Calculated properties

formula  space group  case  method  remark  result
amorphous Ru46W28N26  -  without spin  r2SCAN meta-GGA  not checked against measurements; a learned potential made the glass  ρm 13.04 g/cm3; density of states at the Fermi level 0.58 states/(eV atom)
Ru  #194  randomly placed P atoms on Ru sites, c = 6.2/100 per lattice site  GGA-PBEsol  -  theoretical density 12.2 g/cm3; (V − V_perfect)/V_perfect at equal number of lattice sites (uncertainty ≥ 0.5 pp) -0.5 %
P21/c monoclinic phase of Hf₀.₇₅Zr₀.₂₅O₂ with Ga dopants at 6.25% of cation sites and charge-neutralizing O vacancies at 1.56% of sites  -  cell and ions relaxed to zero stress, single Hf₂₃Zr₇Ga₂O₆₃ SQS cell  r2SCAN+rVV10  -  calculated density 8.909 g/cm3; effective polar phonon frequency 343 cm-1
In-doped wurtzite GaN with In on 8.33% of cation sites  -  (0001) layer biaxially strained by 0%, one Ga₄₄In₄N₄₈ quasirandom cell, no configurational averaging  r2SCAN+rVV10  -  calculated density 6.254 g/cm3; effective IR-active phonon frequency for E ⊥ c 546 cm-1; effective frequency of polar phonons polarised along c 523 cm-1